LDA run on SnCdCl4 [C2/m], sheet, 2 layers finished: cleavage energy Ecl = 0.16 J/m2
rev-vdW-DF2 run on 2H-tungsten ditelluride, sheet, 1 layer finished: cleavage energy Ecl = 0.37 J/m2
PBE+D3(BJ) run on TaHfSe2Te2 [Pm], sheet, 1 layer finished: cleavage energy Ecl = 0.56 J/m2
LDA run on W2Se3Te [Pmc2_1], sheet, 2 layers finished: cleavage energy Ecl = 0.35 J/m2
LDA run on SnGeS2 [Pmc2_1], sheet, 3 layers finished: cleavage energy Ecl = 0.57 J/m2
MACE-MPA-0+D3(BJ) (machine-learned potential) run on Hf4S3Se5 [Cm], sheet, 2 layers finished: cleavage energy Ecl = 0.46 J/m2
PBE+D3(BJ) run on ZrHf2S3Se3 [Cm], sheet, 1 layer finished: cleavage energy Ecl = 0.41 J/m2
PET-OMat-S+D3(BJ) (machine-learned potential) run on HfPt2SSe5 [Cm], sheet, 1 layer finished: cleavage energy Ecl = 0.49 J/m2